Task: estimate the r2SCAN result for TiTaNbMo2Tc2 (R3m).
Answer: bulk modulus 241 GPa

Q: What does r2SCAN give for GdCuGaGe24Si32P5 (No. 1)?
A: The bulk modulus is 81 GPa.